Calculated properties

Calculations on MgZnZr2P4O16 [C2/m] with DFT (PBEsol) yield a formation energy of -2.58 eV/atom.
Calculations on rhombohedral ZrTiPt2Si2 [No. 160] with HSEsol yield a volume of 17.4 Å³/atom.
With GAM, we obtain for tetragonal ZrTa7 [No. 123] a volume of 18.9 Å³/atom.
With DFT (PBEsol), we obtain for monoclinic SbGaCl6 [No. 5] an electron effective mass of 1.56 m_e.
Calculations on orthorhombic Ni3Cu2Ga [No. 65] (+1% axial strain in the [001] direction) with DFT (r2SCAN) yield a longest distance from Ga to its first shell of neighbours of 2.600 Å and a mean transverse strain of -0.457 %.
Calculations on C5H5ClIN [P21/m] (-0.75% uniaxial strain along [001]) with evGW0@PBEsol yield a calculated smallest direct gap of 4.908 eV.
With DFT (PBEsol), we obtain for cubic KYbBr3 [No. 221] (remark: without LO-TO splitting) a highest zone-center phonon of 174 cm-1.
Calculations on trigonal Mg3Pd4In2 [No. 164] with hybrid DFT (HSE06) yield a density of states within about 0.2 eV of the Fermi level of 0.292 states/eV per atom.